Computed values

When a (11-20) film of As1 Au1 Bi2 (roughly 10 angstroms thick, using the ordered phase's crystallographic axes, outermost gold atoms replaced by silver) is calculated with DFT-LDA, the average DOS within approximately ±0.2 eV of the Fermi level is 0.435 states/eV per atom.
We ran PBEsol+U+D3(BJ) on a neutral F vacancy defect (VF) in Cu1 F6 Mg1 Na1 (space group P312, No. 149) (supercell size: 27 atoms) and found that its M_tot per cell is 5 Bohr magnetons and its maximum local spin moment is 1.104 Bohr magnetons.
We ran DFT (r2SCAN) on S3 Se4 Sn4 Te1 (space group R3m, No. 160) and found that its a-axis lattice constant is 7.767 Å and its length of lattice vector c is 18.52 Å.
We ran hybrid DFT (HSE06) on As2 Ga1 In1 (space group Pmc2_1, No. 26) and found that its volume per atom is 25.6 Å3/atom.